DFT results

zircon-type HfSiO₄ by MACE-MPA-0 (machine-learned potential) -> formation enthalpy -3.4 eV/atom [lab value: formation enthalpy = -2050.6 kJ/mol, or -3.5422 eV/atom (hafnon (zircon structure), 298 K, drop solution calorimetry)]
orthorhombic VTa₂C₃ in Immm by PBEsol -> formation enthalpy -0.6 eV/atom
hexagonal Mn₄Hf₉P in P6₃/mmc by PBE -> formation enthalpy -0.3 eV/atom
trigonal ZnHgSe₂ in P3m1 by PBE+D3(BJ) (remark: doubtful: it includes the strain energy of another functional's geometry) -> formation enthalpy -0.4 eV/atom
cubic PtNbTi₂ in Fm3̄m by PBEsol -> formation enthalpy -0.6 eV/atom
rhombohedral MgRb₂C₂O₆ in R3̄m by PBEsol -> formation enthalpy -2.0 eV/atom
orthorhombic CrVRbO₆ in Imma by LDA -> formation enthalpy -2.2 eV/atom
cubic Ge₇C in P4̄3m by r2SCAN (remark: doubtful: it includes the strain energy of another functional's geometry) -> formation enthalpy 0.3 eV/atom